First-principles data

| compound | symmetry | theory | short-range HFX fraction αSR (tuned) [%] | spread of the Wannier function used for tuning [Å²] |
|---|---|---|---|---|
| YWN₃ | C2/c | an optimally tuned hybrid (PBE-based) | 15.4 | 1.91 |
| Sr₃WN₄ | Pmn2₁ | an optimally tuned hybrid (PBE-based) | 15.3 | 2.03 |
| AgMg₂AlSe₄ | I4̄2m | an optimally tuned hybrid (PBE-based) | 39.5 | 2.42 |
| Bi₂Mg₄O₉ | P3̄c1 | an optimally tuned hybrid (PBE-based) | 24.6 | 0.95 |
| pyrite-type CdSe₂ | Pa3̄ | an optimally tuned hybrid (PBE-based) | 28.4 | 2.89 |
| SrCa₂O₃ | P3̄m1 | an optimally tuned hybrid (PBE-based) | 27.3 | 1.27 |
| wurtzite-stannite copper zinc germanium sulfide | Pmn2₁ | an optimally tuned hybrid (PBE-based) | 25.1 | 3.74 |
| Al₂SiTe | I4̄2d | an optimally tuned hybrid (PBE-based) | 23.7 | 4.07 |
| MgHgSn2P4 | I-4 | an optimally tuned hybrid (PBE-based) | 20.8 | 3.12 |
| Ba2Cu2O3 | C2/m | an optimally tuned hybrid (PBE-based) | 27.9 | 1.69 |
| ordered ZnSe₀.₈₇₅S₀.₁₂₅ | F4̄3m | an optimally tuned hybrid (PBE-based) | 35.5 | 2.90 |
| KCuTe | P63/mmc | an optimally tuned hybrid (PBE-based) | 40.8 | 3.13 |